DFT results

compound; case; functional; average nearest-neighbor distance [Å]; vertical height h between the lowest and highest atoms [Å]; distance from a substituted site to the nearest host atom in the film [Å]
Tl5BiTe4; (110)-cut slab, thickness ≈ 9 Å, indices referred to the ordered cell, Ag substituted for the outermost Tl; DFT (PBEsol); 2.942; 7.928; 2.750